[SevenNet-0 (machine-learned potential)] Ga5InP6 [No. 25], neutral In antisite on the Ga site (In_Ga) (site 2 of 3), 24-atom cell, μi = μi(pure element): formation energy = 0.55 eV
[PET-OMat-S (machine-learned potential)] Ga3NiY3Si2 [No. 157], neutral Y monovacancy (V_Y), 27-atom cell, μi = μi(pure element): formation energy = 3.16 eV